Simulation summary

gallium indium oxide GaInO$_3$ (R-3c) by DFT-PBE (remark: doubtful) => directionally averaged hole effective mass (harmonic mean) 1.352 m0
intermetallic Ru$_2$Ir (P-3m1) by DFT-PBE => volume 14.0 Å^3/atom
zirconium molybdenum nitride ZrMo$_5$N$_6$ (C2/m), +1.6% (001) biaxial strain by PET-OMAD-S (machine-learned potential) => energy relative to the unstrained structure 8.470 meV atom⁻¹, mean in-plane normal stress in the tension-positive convention 8.063 GPa
germanium difluoride (GeF$_2$) (P2$_1$2$_1$2$_1$), +4.5% [001] uniaxial strain, lateral dimensions fixed by rev-vdW-DF2 => electron band mass 1.17 m0